First-principles data

crystal, symmetry, system, lab value, functional, remark, result
chromium gallium carbide MAX phase, -, "Zr substituting for Ga, 25% Zr substitution", -, r2SCAN+rVV10, -, DOS near EF (about ±0.4 eV) 0.811 states/eV per atom
La7YCo3, P3, "neutral O interstitial, 33-atom cell, from the pure elements", -, r²SCAN, doubtful: this method may have relaxed the cell to another structure than the given one, defect formation energy -5.72 eV
GdCu2Si2, I4/mmm, "(100) surface, 7.9 Å film", -, GGA-PBEsol, -, net magnetization 1.43 μB/atom
triclinic In2Ga2Al3Sb7, No. 1, "As substituting for Sb (site 3 of 7), 1 out of 14", -, r²SCAN, -, a-axis lattice constant 4.409 Å; b lattice parameter 7.628 Å; c lattice constant 13.24 Å; average nearest-neighbor distance at the 4-coordinate dopant site 2.560 Å; change in cell volume per atom -1.572 %
(110)-oriented cubic MgPdAuZn surface, No. 216, 13.3 Å thick layer, -, HSE, -, DOS near EF (about ±0.2 eV) 0.337 states/eV per atom
tetragonal Nb2VAu, No. 123, -, -, MS-PBEl, -, DOS near EF (about ±0.4 eV) 0.946 states/eV per atom
hexagonal AuCu6Sn5, No. 187, "Pd substituting for Cu (site 1 of 3), 1 out of 18", -, HSE, -, DOS near EF (about ±0.4 eV) 0.286 states/eV per atom
stannite Cu2HgSnTe4, -, "W substituting for Cu, 1 out of 8", -, r²SCAN, doubtful, substitution energy 3.32 eV
orthorhombic B5PAs2Sb2, No. 44, -, -, r²SCAN, -, a-axis lattice constant 3.474 Å; b lattice parameter 3.476 Å; c lattice constant 24.73 Å; density ρ 5.321 g/cc; mean nearest-neighbour distance 2.102 Å; smallest interatomic separation 2.038 Å
trigonal NiAl5, No. 164, -, -, mBEEF, -, DOS near EF (about ±0.2 eV) 0.370 states/eV per atom
B-niobium(V) oxide, No. 15, -, Nb2O5 (amorphous): band gap = 3.4 eV, DFT-LDA, -, theoretical largest gap near EF 2.613 eV; theoretical HOMO-LUMO gap 2.613 eV
Ca8AuBi5, I-4, -, -, MACE-MPA-0+D3(BJ) (machine-learned potential), -, Voigt–Reuss–Hill shear modulus 16.65 GPa; modulus of elasticity (Hill average) 44.11 GPa; c11 83.26 GPa; c12 19.86 GPa; c13 22.38 GPa; c33 81.54 GPa
monoclinic NiPtBi2O8, No. 10, "Zr substituting for Bi, 1 out of 4", -, PBEsol+DMFT, -, highest long-lived on-site d-electron moment in the paramagnetic (PM) phase 1.525 Bohr magnetons; maximum instantaneous local moment of a d shell 1.699 Bohr magnetons
alpha-Sn, Fd-3m, -, -, BEEF-vdW, -, DOS near EF (about ±0.4 eV) 0.115 states/eV per atom
(100)-oriented tetragonal ScRh2Si2 surface, No. 139, 3.9 Å thick layer, -, GGA-PBEsol, -, work function Φ 4.69 eV
AsSeCl, P63mc, -, -, DFT-LDA, doubtful, average electronic part of the relative permittivity 11.08; long-wavelength index of refraction (isotropic average) 3.329
β-aluminum titanate, -, -, -, PBEsol+DMFT, -, highest long-lived on-site d-electron moment in the paramagnetic (PM) phase 0.054 Bohr magnetons; maximum instantaneous local moment of a d shell 1.172 Bohr magnetons
Cs2SrMnBr6, P-3m1, -, -, PET-OMat-S (machine-learned potential), -, Voigt–Reuss–Hill shear modulus 3.48 GPa; modulus of elasticity (Hill average) 9.07 GPa; c11 12.58 GPa; c12 4.55 GPa; c13 2.92 GPa; c33 24.40 GPa
tetragonal MgMnPd14, No. 123, "neutral Pd vacancy (site 4 of 5), 32 atoms per supercell", -, r²SCAN, -, DOS near EF (about ±0.4 eV) 1.074 states/eV per atom; spin polarisation near the Fermi level -10.15 %; highest spin moment of any atom 4.299 Bohr magnetons
trigonal Pb5SnS3Se3, No. 156, -, -, AM05, doubtful: it includes the strain energy of another functional's geometry, formation energy per atom -0.48 eV atom⁻¹
tetragonal HfPd2In, No. 123, "Ag substituting for In, with 25% silver and +1.6% equibiaxial strain parallel to (001) in the ordered crystal's frame", -, LDA+SOC, -, DOS near EF (about ±0.4 eV) 0.597 states/eV per atom
monoclinic Sc3Hf2Ti3N8, No. 12, -, -, SevenNet-0 (machine-learned potential), -, average volume per atom 10.9 A^3/atom
stibnite antimony sulfide, No. 62, "Re substituting for Sb (5-fold site), 1 out of 16", -, r2SCAN+rVV10, -, total spin magnetic moment of the cell 2 Bohr magnetons
(010)-oriented monoclinic Ba2ThAg2Se5 surface, No. 12, 8.7 Å thick layer, -, r²SCAN, -, E_vac − E_VBM 4.76 eV
orthorhombic Cd4LaZn, No. 51, -, -, GGA-PBEsol, -, formation energy per atom -0.24 eV atom⁻¹
C15 TaV2, No. 227, -, "a = 7.16 Å (MgCu2 type, neutron diffraction)", r²SCAN, -, a-axis lattice constant 7.109 Å
Pb2Cd2S3Te, Pm, "Ga substituting for Pb (4-fold site), 1 in 8", -, GGA-PBEsol, -, theoretical largest gap near EF 0.574 eV; theoretical HOMO-LUMO gap 0.000 eV
(001)-oriented orthorhombic TiPdAu2 surface, No. 59, 9.9 Å thick layer, -, TM, -, work function Φ 4.74 eV
Hf5TiC6, P4/mmm, "Y substituting for Hf (site 3 of 3), 1 in 20", -, vdW-DF2, -, DOS near EF (about ±0.4 eV) 0.166 states/eV per atom
wolframite-type GaTaO4, P2/c, "(010) surface, 5.6 Å film", -, HISS+SOC, "doubtful: the cells may differ in a second way, such as a distortion that only some of them made, so their differences needn't come from the stated change", theoretical Eg^dir 6.424 eV
(001)-oriented tetragonal Ti4Pd4Zn surface, No. 139, 3.8 Å thick layer, -, r²SCAN, -, mean nearest-neighbour distance 2.561 Å; extent of the slab's atomic coordinates along the surface normal 1.956 Å; smallest interatomic separation 2.551 Å
monoclinic Zr2AlN, No. 12, -, -, PET-OMat-S (machine-learned potential), -, average volume per atom 16.6 A^3/atom